## Nb3ZrBi2P2 (#156)
r2SCAN+SOC results
E_f: -0.61 eV atom⁻¹

## TiV2Ga3 (#65)
r2SCAN+D3(BJ) results
E_f: -0.38 eV atom⁻¹

## Sc3Pt2In (#123)
DFT (PBEsol) results
E_f: -0.97 eV atom⁻¹

## FePt3Cu2 (#123)
SOGGA results
E_f: -0.12 eV atom⁻¹

## BaSrSbBr (#160)
r2SCAN meta-GGA results
E_f: -1.80 eV atom⁻¹

## CuAg (#51)
r2SCAN-L results
E_f: 0.12 eV atom⁻¹

## Lu2AsBi (#129)
MACE-MPA-0 (machine-learned potential) results
E_f: -0.69 eV atom⁻¹

## Ca4RhAl3 (#25)
AM05 results
remark: doubtful: it includes the strain energy of another functional's geometry
E_f: -0.25 eV atom⁻¹